First-principles data

AM05 predicts that BiAlO4 (space group #152) has a direction-averaged optical dielectric constant of 4.135 and a direction-averaged n(0) of 2.033.
When In2O3 (Ia-3) is measured, the electronic permittivity is 4.08 (single crystal) and the refractive index is 2.1. r2SCAN gives In2O3 (space group Pnma) (remark: doubtful) a direction-averaged optical dielectric constant of 5.473 and a direction-averaged n(0) of 2.340.
PBEsol predicts that Y2Se3 (space group C2/m) has a direction-averaged optical dielectric constant of 7.605 and a direction-averaged n(0) of 2.758.
PBEsol gives Zn2Mg3Se2Te3 (space group #160) (+1% biaxial strain in the (10-10) plane) (remark: doubtful) a direction-averaged optical dielectric constant of 6.595 and a direction-averaged n(0) of 2.568.
PBEsol predicts that CdZrPbO5 (space group P-1) (remark: doubtful) has a direction-averaged optical dielectric constant of 6.051 and a direction-averaged n(0) of 2.460.
r²SCAN+D3(BJ)-ATM predicts that MgCaSrP2 (space group #36) has a direction-averaged optical dielectric constant of 7.049 and a direction-averaged n(0) of 2.655.
r²SCAN+D3(BJ) gives AlNaCs2BrF5 (space group #107) a direction-averaged optical dielectric constant of 2.304, a direction-averaged n(0) of 1.518 and a signed birefringence (nε − nω) of -0.026.
AM05 gives AlYF6 (space group #225) a direction-averaged optical dielectric constant of 1.954, a direction-averaged n(0) of 1.398 and a signed birefringence (nε − nω) of 0.000.
PBEsol predicts that KRb2TeF (space group #123) has a direction-averaged optical dielectric constant of 3.797, a direction-averaged n(0) of 1.949 and a signed birefringence (nε − nω) of -0.003.
PBEsol gives CaSrRb2As2 (space group #115) (remark: doubtful) a direction-averaged optical dielectric constant of 6.082 and a direction-averaged n(0) of 2.466.
EV93 gives MgCaO2 (space group R-3m) a direction-averaged optical dielectric constant of 3.486, a direction-averaged n(0) of 1.867 and a signed birefringence (nε − nω) of -0.002.
PBEsol gives Zn4SSe2Te (space group #25) (remark: doubtful) a direction-averaged optical dielectric constant of 7.631 and a direction-averaged n(0) of 2.762.
r²SCAN+D3(BJ) gives Ra4As3PH4 (space group R3m) (remark: doubtful) a direction-averaged optical dielectric constant of 5.901 and a direction-averaged n(0) of 2.429.
r²SCAN+D4 gives Zn2Cd2SeTe3 (space group #8) (remark: doubtful) a direction-averaged optical dielectric constant of 7.538 and a direction-averaged n(0) of 2.745.
PBEsol gives NbTaK2O6 (space group #44) (-1% biaxial strain in the (010) plane) (remark: doubtful: the cell's symmetry or starting geometry may have kept it from a lower structure) a direction-averaged optical dielectric constant of 5.898.
r2SCAN predicts that GaAl7Ca2O14 (space group #1) has a direction-averaged optical dielectric constant of 2.732 and a direction-averaged n(0) of 1.653.